First-principles data

crystal; symmetry; case; theory; remark; conduction-band effective mass [m_0]
ZnAl2Se4 (zinc aluminum selenide); R-3m; +2% (0001) biaxial strain; r²SCAN+D4; -; 0.19
rubidium magnesium copper telluride (RbMgCuTe2); I-4m2; uniaxial ε_[110] = +3%, ε_⊥ = 0; HSE; -; 0.19
CdSiN2; I-42d; -; r²SCAN; -; 0.32
Y2LaScS6; C2/m; -; GGA-PBEsol; -; 0.50
C5FeO5; C2/c; at 1 GPa; LDA+U; -; 3.58
LaHfNO2; Pmma; at 7.5 GPa; GGA-PBEsol; -; 0.49
rubidium cobalt oxide (RbCoO2); P63/mmc; -; mBEEF; doubtful; 1.60
Sr2Ag2Bi2Se3S3; Pm; -; GGA-PBEsol; -; 0.28
InSeCl; P3m1; -; r²SCAN+D3(BJ); -; 0.26
C10H6Cl2N2S2; P-1; at 3 GPa; PBEsol+D3(BJ); -; 0.68
ordered ZnSe0.8Te0.2; P3m1; -; GGA-PBEsol; -; 0.09
Y3La3Ta2O14; C2; -; r²SCAN; doubtful; 1.21
COTe; R3m; -; rVV10; -; 0.94
C3Cl3N3; C2/c; -; r²SCAN+D4; -; 2.36
C11H7N; P21; +2.25% biaxial strain in (001), no Poisson relaxation; r²SCAN+D3(BJ); -; 3.49
Sc2S3 (discandium trisulfide); Fddd; -; HSE; doubtful; 0.45
Ba2GeO4 (dibarium germanate); Ama2; -; DFT-LDA; -; 0.38
Sr2SOCl2; C2; -; rev-vdW-DF2; -; 0.86
C4H11NO2; P21/c; at 1.5 GPa; r²SCAN+D4; -; 1.13
RbKCl2F12; R-3; -1% (11-20) biaxial strain; GGA-PBEsol; doubtful; 3.00
Li5PTe; P4/mmm; -; vdW-DF3-opt2; -; 0.43
MgCd6Te7; R3m; -; r²SCAN; -; 0.10
Mg2Cu4SiGeS6Se2; Cm; at 5 GPa; GGA-PBEsol; -; 0.24
C5H13Cl3N2Cd; P21; at the lattice parameters of C5H13Cl3N2Zn; DFT-LDA; -; 1.30